Computed values

Within r2SCAN+rVV10, the reaction O-Sb(OEt)2* + H2O + H2O → O-Sb(OH)(OEt)* + EtOH + H2O (co-reactant's ligand exchange; following O-H* + Sb(OEt)3 → O-Sb(OEt)2* + EtOH; the grafted Sb is bonded to one O of the surface) on α-cristobalite SiO2(101) terminated by 4.9 non-geminal single silanol groups per nm² (1.63 nm² cell) is found to have a Bader atomic charge Q(Sb) of the reacting atom in the transition-state structure of 2.01 e.
Within harmonic transition-state theory on rev-vdW-DF2, TaI5(a) → TaI4(a) + I(a) on Si-terminated TaSi2(10-12) predosed to a coverage of 13.8 H atoms/nm² (1.53 nm² cell) (remark: this method missed its lab check on clean surfaces' barriers; the surface itself rearranges; the layer rearranges into a higher form than its reference, and a lower one may exist; may be too fast, as any rise to the separated fragments isn't counted) is found to have a log10 k_fwd (s⁻¹) at 200 °C of 2.4, a log10 k_fwd (s⁻¹) at 300 °C of 4.1, a log10 k_fwd (s⁻¹) at 400 °C of 5.2 and a log10 of the reactive uptake coefficient at 300 °C, excluding site blocking by the layer of -2.9.
The mean spectrum of 8 random O atoms in amorphous ternary oxide containing indium and gallium in a mole ratio of 3 to 1 (defect-free, quenched sample 8, 1 eV broadening, energy scale calibrated to ZnO's measured peak) was studied in r2SCAN with half a core hole (remark: such values missed their lab check; a learned potential made the glass), where its oxygen K-edge photoabsorption onset (defined by σ reaching 0.25 Mb) equals 531.54 eV, its O K-edge XAS centroid (528–548 eV) equals 538.66 eV, its position of the 1st of 2 absorption peaks at the O K edge equals 533.9 eV and its energy of the 2nd of 2 maxima in the oxygen K-edge X-ray absorption spectrum equals 539.0 eV.
Within r2SCAN+rVV10, polar orthorhombic (Pca21) HfO2 with Sc on 6.25% of the cation sites and P on 6.25% of the cation sites (stress-free, one quasi-random Hf28Sc2P2O64 cell, single domain, axis 1 the long one and 3 along the polarization as counted from fluorite) (remark: not checked against measurements; uncertain, as one strain is very soft) is found to have a d33 of -2.1 pm/V, a d31 of -3.0 pm/V, a d32 of -3.2 pm/V, a d15 of -5.7 pm/V and a d24 of 10.4 pm/V.
A C atom (in C12H29N3Ta; bonded to N and 3 C) of the adsorbed product of the step O-H* + Ta(NtBu)(NEt2)3 → O-Ta(NtBu)(NEt2)2* + HNEt2 on hydroxylated monoclinic ZrO2(001) surface (7.5 bridging OH/nm²) (coverage 0.93 per nm²) was studied in PBEsol ΔSCF on r2SCAN+rVV10 geometries (remark: its lab check passed, but had no case like this; the product may have lower forms), where its EB(C 1s) (adsorbate-free surface E_vac = 0, calibrated to one experimental line) equals 290.61 eV.
Within HSE06 ΔSCF on r2SCAN+rVV10 geometries, a surface O atom (bonded to H and 2 La, and to Ti of the adsorbate; level with the adsorbate-free surface's top heavy atom; one of 2 alike) beside the adsorbed product of the step O-H* + TiCl4 → O-TiCl3* + HCl on La2O3(0001) (hexagonal, hydroxylated, 10.0 OH/nm²) (coverage 0.83 per nm²) (remark: its lab check passed, but had no case like this; one of several forms of this termination; the surface is metastable, as it has a lower form; the substrate's O line converged slowly; the product may have lower forms; a little less sure, as it converged slowly) is found to have an O 1s core-level shift with respect to the substrate line of 2.73 eV.
the reaction Ta((CH3)3CN)(N(CH3)2)3(NH2)* → Ta((CH3)3CN)(N(CH3)2)3* + NH2* on N-terminated ε-TaN(10-11) was studied in harmonic transition-state theory on RPBE//rev-vdW-DF2, where its log10 k_fwd (s⁻¹) at 200 °C equals 7.5, its log10 k_fwd (s⁻¹) at 300 °C equals 8.2, its log10 k_fwd (s⁻¹) at 400 °C equals 8.7 and its log10 of the reverse rate coefficient in s⁻¹ per surface site at 300 °C, for unit coverages of the reacting species equals -2.1.
Within ωB97M-V//ωB97X-D3(BJ), gaseous SeMe(NHtBu) (name: (tert-butylamido)(methyl)selenium) (remark: not checked against measurements) is found to have an ionization energy without geometry relaxation of 8.18 eV.
The band of the symmetric Rh-Al stretch of Al bonded to two C and three Rh (mixed with the motion of the slab's own bonds; one mode per cell) at the reacting site before the step Cl* + AlMe2* → AlMe2Cl (earlier: AlMe2Cl monomer dissociates at its bond to Cl) on bare Rh(111) (1.0 nm² cell) was studied in rev-vdW-DF2 (remark: not checked against measurements), where its surface-normal component of the infrared intensity per cell equals 3.2 km/mol.
Within rev-vdW-DF2//r2SCAN+rVV10, the reaction O-H* + ZnEt2 → O-ZnEt* + C2H6 (first ligand exchange) on hydroxylated β-phase Ga2O3(010) surface, with terminal and bridging OH densities of 5.8 and 5.8 nm⁻² (1.37 nm² cell) (remark: r2SCAN+rVV10 missed its lab check on barriers) is found to have an energy barrier relative to the adsorbed reactants of 0.40 eV, a ΔE‡ relative to separated reactants of -0.33 eV, a back-reaction barrier from the surface-bound products of 1.77 eV and an overall ΔE‡ including the desorption step (greatest rise from any state to any that follows it) of 0.40 eV.
A nitrogen–strontium defect pair (N_O–Sr_La) in rhombohedral LAO (charge +2, atom: Sr with 11 O at 2.54 to 3.04 Å, 1 N at 2.64 Å and 2 Al at 3.16 to 3.21 Å, part of the defect) was studied in r2SCAN ΔSCF (remark: such values missed their lab check, which had only other elements), where its Sr 3d core-level shift with respect to Sr_La in the -1 charge state equals 0.53 eV, its initial-state contribution to the Sr 3d core-level shift relative to substitutional Sr on the La site in charge state -1 equals 0.51 eV and its core-hole screening contribution to the Sr 3d binding-energy shift with respect to substitutional Sr_La with charge -1 equals 0.02 eV.
Within r2SCAN+rVV10, a surface O atom (bonded to H and Hf, and to Hf of the adsorbate; donating an H bond to N; 0.1 Å above the adsorbate-free surface's top heavy atom) beside intact adsorbed Hf(NEt2)4 on hydroxylated (-111) surface of monoclinic HfO2 with 2.3 terminal and 2.3 bridging OH groups per nm² (coverage 0.57 per nm²) (remark: at best metastable, as a reacted form is lower) is found to have a bond distance R(O–H) of 0.98 angstrom, a bond distance R(O–Hf) of 2.06 angstrom, a substrate–adsorbate bond distance d(O–Hf) of 2.30 angstrom and a length of the hydrogen bond donated to nitrogen, measured between H and the acceptor of 1.93 angstrom.
Within r2SCAN + T-matrix and Boltzmann transport, Mo on In's site in zinc-blende InAs (space group F-43m) (charge +1, 2 unpaired electrons, no free-carrier scattering, 1e20 defects/cm³) (remark: this method missed its lab check on dopants that give free carriers; the defect's scattering is probably a little low; leaves out scattering by the defect's spin or reorientation; the host's gap nearly or wholly closes in this functional) is found to have a lattice thermal conductivity (T = 300 K, boundary mean free path Λb = 20 nm) of 2.90 W m⁻¹ K⁻¹, a lattice thermal conductivity (T = 300 K, boundary mean free path Λb = 100 nm) of 6.15 W m⁻¹ K⁻¹ and a lattice thermal conductivity (T = 300 K, boundary mean free path Λb = 1000 nm) of 12.2 W m⁻¹ K⁻¹.
O_i near the o-Hf0.5Zr0.5O2(100)/a-SiO2 interface (0.4 Å into the orthorhombic Hf0.5Zr0.5O2 from interface 1, bonded to 1 Hf + 2 O at charge +2, bonded to 1 Hf + 1 Si + 1 Zr at charge -2, Fermi level at the VBM of orthorhombic Hf0.5Zr0.5O2, against O2 molecules) was studied in HSE06 hybrid DFT (remark: one site in one model; the defect moves or rebonds away from this site; not checked against measurements), where its formation energy of the 0 charge state equals 1.18 eV, its formation energy of the -1 charge state equals 3.75 eV and its formation energy of the -2 charge state equals 5.30 eV.
Within r2SCAN meta-GGA, interstitial fluorine in vanadium nitride (space group P-6m2) (under 1 bar each of HF and H2, if no compound forms) (remark: not checked against measurements) is found to have a common logarithm of the equilibrium F-to-host atom ratio in solid solution at 100 °C of -69.5, a common logarithm of the equilibrium F-to-host atom ratio in solid solution at 400 °C of -41.0 and a common logarithm of the equilibrium F-to-host atom ratio in solid solution at 800 °C of -27.8.
Within r2SCAN meta-GGA, interstitial C in a stack of amorphous HfO2 sandwiched between TiN(001) electrodes (in the electrode's outer plane at interface 1, 8.6×10¹³ per cm²) (remark: one site in one model; only its sign was checked against measurements) is found to have a Δφbn (positive if EWF rises) of 0.16 eV.
thermal ALD of ZrSi2 on Si-terminated ZrSi2(021) (axes c < a < b) from ZrCp2Cl2, then SiH3Cl (doses: 10 Pa for 2 s then 100 Pa for 10 s, with 5 s purges) was studied in a mean-field microkinetic model on rev-vdW-DF2 (worse than guessing on published processes) (remark: this model missed its lab check; the model has no sink for the precursor's carbon, so any that stays limits growth; no growth of ZrSi2, with solid SiC favoured; that may be false, as this functional puts deposition too far uphill), where its net GPC (Si, 100 °C) equals 0.00 atoms/nm², its net GPC (Zr, 100 °C) equals 0.00 atoms/nm², its net GPC (Si, 200 °C) equals 0.00 atoms/nm², its net GPC (Zr, 200 °C) equals 0.00 atoms/nm², its net GPC (Si, 300 °C) equals 0.00 atoms/nm² and its net GPC (Zr, 300 °C) equals 0.00 atoms/nm².
Within r2SCAN on HSE06 geometries, a manganese–vacancy defect pair (Mn_Ga–V_N) in wurtzite gallium nitride (charge +1, spin 2, about Cs symmetry, nucleus: Ga with 4 N at 1.94 to 1.96 Å, 3.13 Å from the atom with the most spin, mean of 2 alike) is found to have a ⁶⁹Ga quadrupole coupling constant of 6.86 MHz and a spin-up minus spin-down electron count in the atom's Voronoi cell of 0.011 electrons.
Interstitial Ta in HfSiO4 (space group I41/amd) (in the lowest form on its migration path) was studied in r2SCAN meta-GGA (remark: a rival form or path lies close; not checked against measurements), where its Ω_rel for q = +2 with EF at the valence-band maximum equals 15.0 Å3 and its relaxation volume for q = +2, EF at the CBM equals 22.9 Å3.
Within HSE06 on r2SCAN geometries, an O atom (bonded to 1 In and 3 Zn; 3.01 Å from the defect) at an O vacancy holding two H (charge +2; as one H on metal and a hydroxyl; the missing O was bonded to 4 Zn; nearest metals Zn at 1.9 Å, Zn at 2.0 Å, Zn at 2.2 Å, Zn at 2.4 Å and Zn at 2.7 Å) in amorphous ternary oxide containing indium and zinc in a mole ratio of 1 to 5 (remark: such values missed their lab check; a learned potential made the glass) is found to have a C_Q (e²qQ/h) of ¹⁷O of 1.12 MHz.
The band of the antisymmetric C-H stretch of CH3 bonded to Si (6 modes per cell) at the reacting site after the step O-H* + SiMe3(NMe2) → O-SiMe3* + HNMe2 on Si0.5Ge0.5(100) with OH bonded to each dimer's Si and H bonded to its Ge, alternating from side to side along the dimer row (1.2 nm² cell) was studied in rev-vdW-DF2 (remark: one random arrangement of the alloy; the product may have lower forms), where its intensity-weighted band centre (harmonic) equals 3007 cm^-1.
Within r2SCAN meta-GGA, an excess Tl atom in non-crystalline Al2O3 (charge +1, mean over cells) (remark: not checked against measurements; a learned potential made the glass; a lower path may be missing; the glass settles at the lowest site, which raises the barrier) is found to have a barrier to diffuse 10 Å from its lowest-energy site of 4.80 eV.
lone calcium atom on a free-standing one-layer 1T-PtS2 membrane with one missing S atom in the top face (at the transition state for passing through) was studied in r2SCAN+rVV10, where its signed height from the midplane of the layer, positive above equals 1.52 angstrom, its q_Bader(Ca) equals 1.49 e, its Hirshfeld magnetic moment of Ca equals 0.00 Bohr magnetons, its net spin moment equals 0.0 Bohr magnetons, its distance of closest approach between Ca and Pt atoms equals 2.69 angstrom and its energy required to deform the sheet equals 3.82 eV.
Within r2SCAN with HSE06 band edges, a niobium atom occupying a zinc lattice site in ordered Mg0.25Zn0.75Se (space group P-43m) (an ordered alloy, in the growth that favours it most, with chemical potentials relative to the elements of -0.35 eV for Nb and -0.17 eV for Zn) (remark: an unsure finite-size correction; not checked against measurements) is found to have an E_f(q = +3, EF = E_VBM) of -0.64 eV.